Calculated properties

## tetragonal ordered AlAs0.5P0.5 (space group P-4m2, #115)
PET-OMAD-S+D3(BJ) (machine-learned potential) results
volume: 21.1 Å³ per atom

## Cd3S2Se (space group P-3m1)
r²SCAN results
lattice constant a: 3.911 Å
lattice constant c: 9.581 Å
density: 6.284 g/cm³
mean distance to the nearest neighbour: 2.754 Å
shortest distance between two atoms: 2.742 Å

## α-cristobalite SiO2 (space group P41212), (001) surface, 7.1 Å film
GGA-PBE results
ionization potential: 8.09 eV
measured: SiO2 (amorphous): ionisation energy = 9.4 eV

## (0 1 0) orthorhombic Mg3Cu5 surface (space group Amm2, #38), 12.0 Å film
GGA-PBEsol results
mean distance to the nearest neighbour: 2.534 Å
distance between the film's outermost nuclei: 10.98 Å
shortest distance between two atoms: 2.438 Å

## rutile TiO2 (space group P42/mnm), (100) surface, 11.5 Å film
PBE+U results
remark: doubtful: it includes the strain energy of another functional's geometry
surface energy: 0.80 J/m²
measured: TiO2 (rutile, P42/mnm): mean surface energy = 2.2 J/m² (surface enthalpy)

## tetragonal perovskite BTO, neutral barium vacancy, 40-atom cell, from the pure elements
GGA-PBE results
remark: doubtful
formation energy: 8.41 eV

## SnPtS4, 2D sheet
r²SCAN results
ionization potential: 6.40 eV

## (1 1 0) chalcopyrite AGSe surface, 4.2 Å film
PBEsol+D3 results
ionization potential: 6.05 eV

## (11-20) trigonal ordered Mg0.5Hg0.5Se0.5Te0.5 surface (space group P3m1, #156), 6.7 Å film
GGA-PBEsol results
calculated smallest direct gap: 1.529 eV

## monoclinic Li5Al4 (space group C2/m, #12), aluminum-site zinc (next to 3 Al and 11 Li), 1 in 32
r²SCAN results
substitution energy: -0.10 eV

## iron, film, in (0001) orientation,, about 10 Å thick, with Cu for the outermost Fe
GGA-PBE results
remark: doubtful
work function: 4.98 eV

## monoclinic ordered Mg0.4Cd0.2Zn0.4O (space group Cm, #8), neutral cadmium on the zinc site (site 2 of 2), 30-atom cell
HSE06@PBE results
calculated widest gap near the Fermi level: 1.777 eV
calculated gap between filled and empty levels: 1.777 eV

## rhombohedral AlInO3 (space group R3c, #161), neutral hydrogen interstitial, 40-atom cell
GGA-PBE results
largest shift of a host atom: 0.154 Å

## K2NiAs2 (space group C2/c)
GGA-PBE results
lattice constant a: 6.626 Å
lattice constant b: 14.13 Å
lattice constant c: 5.786 Å

## (11-20) trigonal ordered Hg0.5Zn0.5Se surface (space group P3m1, #156), 4.1 Å film
GGA-PBE results
electron affinity: 3.51 eV

## TaNbC (space group P3m1), (11-20) surface, 7.8 Å film
LDA results
work function: 3.35 eV